DFT results

When the aqueous cleavage of the Si-Ge bond of Si(OSiH3)3-GeH3 (a cluster model of SiGe under its native oxide) by F⁻ (1 M etchant, 3 more waters treated explicitly, associative channel) is calculated with PBE0-D3(BJ)/SMD//B3LYP-D4 (remark: this method missed its lab check), the ΔGRC relative to isolated reactants (T = 25 °C) is 43.1 kJ/mol, the relative Gibbs energy of intermediate 1 (adduct, 25 °C, separated reactants = 0) is 34.3 kJ/mol, the free energy of the second transition state (Si–Ge bond breaking) relative to the isolated reactants at 25 °C is 53.3 kJ/mol, the relative Gibbs energy ΔG of INT2 (bond cleaved, incoming group bound to the central atom, 25 °C, separated reactants as zero) is 31.1 kJ/mol, the free energy of the Si–O bond-forming transition state TS3 relative to the isolated reactants at 25 °C is 53.2 kJ/mol and the free energy of the third intermediate, with the bond cleaved and a new group attached to the centre, with respect to the isolated reactants at 25 °C is 48.3 kJ/mol.

We ran PBE0-D3(BJ)/SMD//B3LYP-D4 on the cleavage of the Si–H bond in the SiGe cluster model SiH(GeH3)F–H by HF in aqueous solution (1 M etchant, 3 more waters treated explicitly, associative channel) (remark: this method missed its lab check) and found that its ΔGRC relative to isolated reactants (T = 25 °C) is 29.9 kJ/mol, its relative Gibbs energy of TS1 (Si-F formation, 25 °C, separated reactants taken as zero) is 32.7 kJ/mol, its free energy ΔG of the reaction intermediate referenced to infinitely separated reactants (adduct, 25 °C) is 26.9 kJ/mol, its Gibbs free energy of TS2 (Si–H bond cleavage with H transfer) relative to the separated reactants at 25 °C is 57.2 kJ/mol and its relative Gibbs energy of the post-reaction complex (25 °C, separated reactants as zero) is -54.2 kJ/mol.